When La4Pt2Pd6Al7Ni in Amm2 (middle pair) is calculated with PET-MAD-S 1.6 (machine-learned potential), the pair interaction energy (negative = attractive) is -0.014 eV.

When Mn substituting for Hf in Hf2S in P63/mmc (1 in 16) is calculated with r2SCAN+rVV10, the substitution energy E$_{sub}$ is 0.95 eV.

When CrMo$_{4}$(110) in I4/m, tetragonal (4.9 Å thick film) is calculated with HISS, the vacuum work function is 4.32 eV.

When AlTa(101) in I4$_{1}$/amd, tetragonal (10.7 Å thick film) is calculated with optB86b-vdW, the D(E) averaged from about 0.2 eV below to about 0.2 eV above E$_{F}$ is 0.678 states/eV per atom.